DFT results

Calculations on the AlCu3Ti2(100) surface (space group Cmmm, #65) (4.1 Å thick) with DFT-PBEsol yield a net spin moment of 0.36 μ_B/atom.
Calculations on FeW2B2 (space group P4/mbm, #127) with DFT-r2SCAN yield a net spin moment of 0.42 μ_B/atom.
Calculations on the (100) surface of ScMnPt2 (space group I4/mmm) (4.1 Å film) with r2SCAN+rVV10 yield a net spin moment of 1.18 μ_B/atom.
Calculations on the MnBa3Sb2O6(10-10) surface (space group P-3m1, #164) (10.0 Å thick) with DFT-PBEsol yield a net spin moment of 0.42 μ_B/atom.
With HSE12, we obtain for a (010) film of RbCo3O6 (about 13 Å thick (on the ordered crystal's own axes), with Rh for the outermost Co) a net spin moment of 0.20 μ_B/atom.
With DFT (LDA), we obtain for the MnPdCaGe2(100) surface (space group I-4m2, #119) (8.3 Å thick) a net spin moment of 0.64 μ_B/atom.
Calculations on the Al2FeLiO6(010) surface (space group C2/m, #12) (16.8 Å thick) with DFT-HSE06 (remark: not the ground state) yield a net spin moment of 0.30 μ_B/atom.
With PBEsol+SOC, we obtain for Co3Ru (space group P-6m2, #187) a net spin moment of 0.99 μ_B/atom.
Calculations on the Ni2Fe3Mn(001) surface (space group C2/m, #12) (5.2 Å thick) with optB88-vdW yield a net spin moment of 2.18 μ_B/atom.
With r2SCAN+SOC, we obtain for Ti2NiAl3 (space group P63/mmc) a net spin moment of 0.42 μ_B/atom.
With PBEsol+SOC, we obtain for Ru2GdB2 (space group Fddd, #70) a net spin moment of 1.39 μ_B/atom.
With WC, we obtain for FeBa3C4 (space group P-1, #2) a net spin moment of 0.14 μ_B/atom.